First-principles data

Mg3ZnO4 [P-6m2] / r²SCAN / rigidity modulus 61 GPa / E-modulus 160 GPa
Zn3As2 [R-3] / HSE / calculated energy band gap 0.67 eV; vs measured: Zn3As2 (tetragonal): band gap 0.93 eV (300 K)